First-principles data

BEEF-vdW on rev-vdW-DF2 geometries predicts that an ordered monolayer of the carboxylic acid C19H38O2 (R-COOH → RCOO* + H*, R = octadecyl, H* on a surface anion) on bare tetragonal SrTiO3(001), TiO2-ended (3.3 molecules per square nanometre, with 1 in the computational cell) (remark: this kind of calculation missed its lab check; such changes were mostly too negative) has a coating-induced work function change Δφ from the vacuum level shift under flat-band conditions of -0.89 eV.

r2SCAN+rVV10 on rev-vdW-DF2 geometries gives an ordered monolayer of the carboxylic acid C9H18O2 (R-COOH → RCOO* + ½ H2, R = octyl) on bare Ir(111) (4.49 molecules per nm², 2 per cell) (remark: this kind of calculation missed its lab check; such changes were mostly too negative) a coating-induced work function change of -2.18 eV.

optB88-vdW on rev-vdW-DF2 geometries predicts that an ordered monolayer of the phosphonic acid C12H24F3O3P (R-PO(OH)2 → RPO3H* + H*, R = 12,12,12-trifluorododecyl, H* on a surface anion) on bare monoclinic ZrO2(-111) (4.51 molecules per nm², 2 per cell) (remark: this kind of calculation missed its lab check; such changes were mostly too negative; a proton has passed between the heads, so the equation gives their average form) has a coating-induced work function change Δφ from the vacuum level shift under flat-band conditions of 0.80 eV.

rev-vdW-DF2 gives an ordered monolayer of the carboxylic acid C7HF5O2 (R-COOH → RCOO* + H*, R = pentafluorophenyl, H* on a surface anion) on bare rutile TiO₂(110) (3.49 molecules per square nanometre, with 2 in the computational cell) (remark: this kind of calculation missed its lab check; sensitive to the slab's thickness; such changes were mostly too negative) a coating-induced work function change Δφ from the vacuum level shift under flat-band conditions of 0.07 eV.